Within LAK with a full core hole on r2SCAN geometries, an O atom (neighbours Ga at 1.85 Å (which has 4 O), In at 2.07 Å (4 O), In at 2.16 Å (5 O); 2.84 Å from the defect) at an O vacancy (charge +2; the missing O was bonded to 1 In, 1 Ga and 1 Zn; nearest metals Ga at 1.8 Å, Zn at 1.8 Å, In at 2.2 Å, Zn at 2.8 Å and Zn at 3.3 Å) in amorphous InGaZnO4 of low density (5.53 g/cm³) (1 eV broadening, energy scale calibrated to ZnO's measured peak) (remark: not checked against measurements; a learned potential made the glass) is found to have a σ_peak (O K-edge absorption, 1st of 4 peaks) of 0.83 Mb, an O K-edge XANES peak height (absolute cross section, 2nd of 4 peaks) of 0.83 Mb, an absolute height of the 3rd of 4 oxygen K-edge absorption peaks of 0.50 Mb and a photoabsorption cross-section σ at O K-edge peak 4 of 4 of 0.43 Mb.

Within r2SCAN with half a core hole, an O atom (of a hydroxyl; neighbours Zn at 2.04 Å (which has 4 O), In at 2.13 Å (5 O), Zn at 2.36 Å (5 O); H at 0.971 Å; 0.97 Å from the defect) at interstitial H (charge +1; as a hydroxyl; nearest metals Zn at 2.4 Å, Zn at 2.5 Å, In at 2.6 Å, Zn at 2.7 Å and Zn at 3.0 Å) in amorphous oxide with a metal composition of In:Ga:Zn = 1:3:2 (1 eV broadening, energy scale calibrated to ZnO's measured peak) (remark: not checked against measurements; a learned potential made the glass) is found to have a σ_peak (O K-edge absorption, 1st of 3 peaks) of 1.29 Mb, an O K-edge XANES peak height (absolute cross section, 2nd of 3 peaks) of 1.04 Mb and an absolute height of the 3rd of 3 oxygen K-edge absorption peaks of 0.49 Mb.

An O atom (neighbours Ga at 1.89 Å (which has 4 O), Zn at 1.97 Å (4 O), Zn at 2.06 Å (4 O), In at 2.15 Å (5 O)) in amorphous oxide with a metal composition of In:Ga:Zn = 1:2:1 (defect-free, quenched sample 2, 1 eV broadening, energy scale calibrated to ZnO's measured peak) was studied in r2SCAN with a full core hole (remark: not checked against measurements; a learned potential made the glass), where its σ_peak (O K-edge absorption, 1st of 2 peaks) equals 1.09 Mb and its O K-edge XANES peak height (absolute cross section, 2nd of 2 peaks) equals 1.05 Mb.

Within LAK with a full core hole on r2SCAN geometries, an O atom (neighbours Ga at 1.95 Å (which has 4 O), Zn at 2.09 Å (4 O), In at 2.13 Å (5 O), In at 2.28 Å (6 O); 2.47 Å from the defect) at an O vacancy (charge +2; the missing O was bonded to 3 In; nearest metals In at 2.2 Å, In at 2.9 Å, In at 3.0 Å, Zn at 3.1 Å and Ga at 3.6 Å) in amorphous oxide with a metal composition of In:Ga:Zn = 2:1:2 (1 eV broadening, energy scale calibrated to ZnO's measured peak) (remark: not checked against measurements; a learned potential made the glass) is found to have a σ_peak (O K-edge absorption, 1st of 2 peaks) of 1.03 Mb and an O K-edge XANES peak height (absolute cross section, 2nd of 2 peaks) of 0.95 Mb.

Within r2SCAN with a full core hole, an O atom (neighbours Zn at 1.95 Å (which has 4 O), In at 2.22 Å (5 O), In at 2.22 Å (6 O), Zn at 2.34 Å (5 O)) in amorphous oxide with a metal composition of In:Ga:Zn = 2:1:1 (defect-free, quenched sample 4, 1 eV broadening, energy scale calibrated to ZnO's measured peak) (remark: not checked against measurements; a learned potential made the glass) is found to have a σ_peak (O K-edge absorption, 1st of 2 peaks) of 1.21 Mb and an O K-edge XANES peak height (absolute cross section, 2nd of 2 peaks) of 0.83 Mb.

An O atom (neighbours Zn at 1.86 Å (which has 4 O), Zn at 1.90 Å (4 O), Zn at 1.92 Å (4 O)) in amorphous In-Ga-Zn oxide (In:Ga:Zn = 1:3:6) (defect-free, quenched sample 1, 1 eV broadening, energy scale calibrated to ZnO's measured peak) was studied in r2SCAN with a full core hole (remark: not checked against measurements; a learned potential made the glass), where its σ_peak (O K-edge absorption, 1st of 3 peaks) equals 0.88 Mb, its O K-edge XANES peak height (absolute cross section, 2nd of 3 peaks) equals 0.84 Mb and its absolute height of the 3rd of 3 oxygen K-edge absorption peaks equals 0.48 Mb.

Within r2SCAN with a full core hole, an O atom (neighbours Ga at 1.89 Å (which has 4 O), Zn at 1.91 Å (4 O), In at 2.13 Å (5 O); 2.3 Å from the defect) at an O vacancy (charge +2; the missing O was bonded to 1 In, 1 Ga and 1 Zn; nearest metals In at 2.3 Å, Zn at 2.5 Å, Ga at 2.7 Å, In at 3.4 Å and In at 3.5 Å) in amorphous oxide with a metal composition of In:Ga:Zn = 1:1:4 (1 eV broadening, energy scale calibrated to ZnO's measured peak) (remark: not checked against measurements; a learned potential made the glass) is found to have a σ_peak (O K-edge absorption, 1st of 3 peaks) of 1.01 Mb, an O K-edge XANES peak height (absolute cross section, 2nd of 3 peaks) of 0.77 Mb and an absolute height of the 3rd of 3 oxygen K-edge absorption peaks of 0.47 Mb.

An O atom (neighbours Ga at 1.94 Å (which has 4 O), In at 2.07 Å (4 O), In at 2.19 Å (6 O), In at 2.30 Å (6 O)) in amorphous oxide with a metal composition of In:Ga:Zn = 3:1:1 (defect-free, quenched sample 2, 1 eV broadening, energy scale calibrated to ZnO's measured peak) was studied in LAK with a full core hole on r2SCAN geometries (remark: not checked against measurements; a learned potential made the glass), where its σ_peak (O K-edge absorption, 1st of 2 peaks) equals 1.00 Mb and its O K-edge XANES peak height (absolute cross section, 2nd of 2 peaks) equals 0.84 Mb.